Calculated properties

With r²SCAN, we obtain for TiHf17O19N11 (Cm, monoclinic) a mean atomic volume of 13.8 Å³/atom.
Calculations on Ti5B2O3 (Cmmm) with r²SCAN yield an E_f of -1.95 eV/atom.
Calculations on the (0001) facet of ZnCa2Ba6Se3O18 (P-3m1, trigonal) with r²SCAN (remark: may be polar) yield a surface energy of 1.32 J m-2.
Calculations on Zr24K11N36 (P-31m, trigonal) with r²SCAN yield a bulk modulus of 132 GPa.